Simulation summary

TASK gives V_O defect in the interface region of Al₂O₃ on Al₀.₂₅Ga₀.₇₅N(0001) (interface 2, Al₀.₂₅Ga₀.₇₅N (000-1) (N face)/amorphous Al₂O₃, d = 2.9 Å into the Al₂O₃, site bonded to 3 Al atoms) (remark: one site in one model; a metastable level in HSE06; the same calculation in HSE06 missed its lab check) an energy of the +1/0 transition level relative to the valence-band edge of Al₀.₂₅Ga₀.₇₅N of 1.32 eV.
HSE06 predicts that interstitial H near the interface of Si₃N₄ with Al₀.₂₅Ga₀.₇₅N of either polarity (5.8 Å from interface 2 toward the Al₀.₂₅Ga₀.₇₅N bulk, N-polar Al₀.₂₅Ga₀.₇₅N(000-1) in contact with Si₃N₄, +1 charge state bonded to 1 N, -1 charge state bonded to 3 Al) (remark: one site in one model; its depth differs with its charge; this method missed its lab check) has an energy of the +1/-1 transition level relative to the valence-band edge of Al₀.₂₅Ga₀.₇₅N of 3.26 eV, a (+1/-1) charge transition level below the CBM of Al₀.₂₅Ga₀.₇₅N of 0.46 eV, an Et − Ev (+1/-1), a-Si₃N₄ of 2.86 eV and a (+1/-1) charge transition level below the CBM of amorphous Si₃N₄ of 1.58 eV.